With DFT (r2SCAN), we obtain for Na3ErSc2Se6 (space group C2/m) an electron mass (along b) of 0.57 m_e, an electron mass (at 4° from a) of 0.62 m_e and an electron mass (at 4° from the normal to the ab plane) of 1.1 m_e.